compound  case  method  remark  Arrhenius activation energy of molecular desorption (250 °C) [eV]  log10 of the rate constant of molecular desorption in s⁻¹ (150 °C)  log10 of the rate constant of molecular desorption in s⁻¹ (250 °C)  log10 of the rate constant of molecular desorption in s⁻¹ (350 °C)  log10 of the rate constant of molecular desorption in s⁻¹ (450 °C)
model SiOCH surface (methylated a-SiO₂, 2.8 Si-CH₃ and 1.4 OH per nm²) bearing O-MoF₅* formed from O-H* and MoF₆ with release of HF  H2 adsorbed, surface cell area 1.45 nm²  transition-state theory on ωB97M-V//r²SCAN+rVV10  not checked against measurements; one patch of a glass that a learned potential made; the slab may have a lower form  0.01  12.2  12.2  12.2  12.2